Crystal	Symmetry	Case	Method	Remark	Ordinary R$_{H}$ (295 K, B → 0) [×10⁻¹⁰ m³/C]
SrIrP	P2$_{1}$3	r²SCAN geometry	HSE06 + Boltzmann transport with a constant mean free path	the same calculation in r2SCAN missed its lab check	9.86